First-principles data

rev-vdW-DF2 predicts that Sb replacing Ge (Sb(Ge)) in rutile germanium dioxide [#136] (Sb doping level: 12.5%) has a calculated gap between filled and empty levels of 0.000 eV.